First-principles data

1. Pm2 Rb3 Te6 Tm1 in C2/m: r²SCAN+rVV10 electron mass (along a) 0.43 m_e, electron mass (along b) 0.43 m_e, electron mass (normal to the ab plane) 0.73 m_e